{"formula": "bare NiAl(110)", "case": "Br atom (in Br3Si; bonded to Si; one of 2 alike) of reacted SiBr4 (split into Br3Si (on Al and Ni) and Br (on Al and Ni)), coverage 1.08 per nm²", "xc": "r2SCAN on r2SCAN+rVV10 geometries", "remark": "other products may be lower", "ground-state q_Bader(Br) [e]": -0.67, "Br Bader charge (core-hole state, incl. hole charge) [e]": -0.03, "ΔN_Bader of the adsorbate (core-hole state minus ground state, overestimates charge transfer)": 0.68, "initial-state Br 3d5/2 CLS range over like atoms (max − min) [eV]": 0.33}